Calculated properties

We ran PBE on YGa3N4 [Pm] (on the lattice of InGa3N4) and found that its total (electronic + ionic) dielectric constant is 12.0.
We ran r2SCAN on Ti2AlCuO6 [R3, no. 146] (-2.25% biaxial strain in the (0001) plane) (remark: doubtful) and found that its total (electronic + ionic) dielectric constant is 24.1.
When Cs3KAg2As2 [Pm] is calculated with PBE (remark: doubtful), the total (electronic + ionic) dielectric constant is 13.8.
Experiment gives unstrained KF (NaCl type, Fm-3m) a static permittivity of 5.5 (infrared reflectivity oscillator fit). We ran PBEsol on carobbiite (potassium fluoride) (+2% uniaxial strain along [001], other dimensions held) and found that its total (electronic + ionic) dielectric constant is 6.5.
When AsAlO3 [R3m, no. 160] is calculated with PBE, the total (electronic + ionic) dielectric constant is 9.5.
We ran PBE on Al5NP4 [Imm2, no. 44] (remark: doubtful) and found that its total (electronic + ionic) dielectric constant is 12.2.
Experiment gives Si3N4 (phase not stated) a static permittivity of 7.5 (300 K). When spinel trisilicon tetranitride is calculated with PBEsol, the total (electronic + ionic) dielectric constant is 12.4.
We ran PBE+D3(BJ) on MoWS2Se2 [P3m1, no. 156] (-3% biaxial strain in the (0001) plane) and found that its total (electronic + ionic) dielectric constant is 13.4.
We ran PBE+D3(BJ) on Mo2Se3Te [P3m1, no. 156] (-0.75% uniaxial strain along [0001]) (remark: doubtful) and found that its total (electronic + ionic) dielectric constant is 16.6.
When AlScN2 [R3m, no. 160] (-0.75% biaxial strain in the (10-10) plane) is calculated with PBEsol, the total (electronic + ionic) dielectric constant is 11.1.
We ran PBEsol on antifluorite dipotassium selenide (+3% biaxial strain in the (001) plane) and found that its total (electronic + ionic) dielectric constant is 6.6.
When HgKAs3O6 [R3, no. 146] is calculated with PBEsol, the total (electronic + ionic) dielectric constant is 12.9.
When AgLi3Cl3Br [I4mm, no. 107] is calculated with PBE, the total (electronic + ionic) dielectric constant is 13.5.
When scandium orthotantalate [Pc, no. 7] (at 12 GPa) is calculated with PBEsol, the total (electronic + ionic) dielectric constant is 19.5.
Experiment gives KCl (Fm-3m) a static permittivity of 4.68 (NaCl structure). When B1 muriate of potash is calculated with PBE+D3(BJ), the total (electronic + ionic) dielectric constant is 4.9.
As measured, unstrained CdS (P63mc) has a static permittivity of 8.9 (300 K). When wurtzite cadmium monosulfide [P63mc, no. 186] (+2.4% biaxial strain in the (0001) plane) is calculated with PBEsol (remark: doubtful), the total (electronic + ionic) dielectric constant is 10.1.
When rubidium tetrabromopalladate(II) [P4/mmm, no. 123] is calculated with PBEsol, the total (electronic + ionic) dielectric constant is 5.3.
Measurements on unstrained TiO2 (rutile, P42/mnm) find a static permittivity of 100 (ceramic). We ran PBEsol on rutile TiO2 [P42/mnm] (-2.4% biaxial strain in the (100) plane) and found that its total (electronic + ionic) dielectric constant is 188.0.
We ran PBEsol on PtZrGe [F-43m, no. 216] (at 6 GPa) and found that its total (electronic + ionic) dielectric constant is 20.0.
When SnSiO4 [Cmmm, no. 65] (+2% biaxial strain in the (001) plane, other dimensions held) is calculated with PBEsol, the total (electronic + ionic) dielectric constant is 14.0.
We ran PBE+D3(BJ) on bismuth tellurium iodide [P63mc, no. 186] (remark: doubtful) and found that its total (electronic + ionic) dielectric constant is 25.8.
In the lab, CaCO3 (phase not stated) shows a static permittivity of 8.67 (298 K, component eps11, at 94 GHz). We ran PBE on calcium carbonate [Ama2, no. 40] and found that its total (electronic + ionic) dielectric constant is 8.4.
We ran PBEsol on Al2GaInO6 [R3, no. 146] and found that its total (electronic + ionic) dielectric constant is 12.9.
We ran PBEsol on sodium acid fluoride [R-3m, no. 166] (-3.6% uniaxial strain along [0001]) and found that its total (electronic + ionic) dielectric constant is 4.1.